Simulation summary

amorphous silicon tellurium oxide (Si/(Si+Te) = 0.1) | r2SCAN+rVV10 (remark: a learned potential made the glass; this method failed its lab check; its conductivities tend to be low) | thermal conductivity at 100 K from Allen-Feldman theory: 0.312 W/mK | thermal conductivity at 150 K from Allen-Feldman theory: 0.397 W/mK | thermal conductivity at 200 K from Allen-Feldman theory: 0.455 W/mK | thermal conductivity at 250 K from Allen-Feldman theory: 0.497 W/mK | thermal conductivity at 400 K from Allen-Feldman theory: 0.567 W/mK | thermal conductivity at 500 K from Allen-Feldman theory: 0.589 W/mK